| crystal | symmetry | method | E(VB) − E(VB−1) [eV] |
|---|---|---|---|
| Na4NpO4(OH)3·2H2O | P-1 | r2SCAN meta-GGA | 0.00 |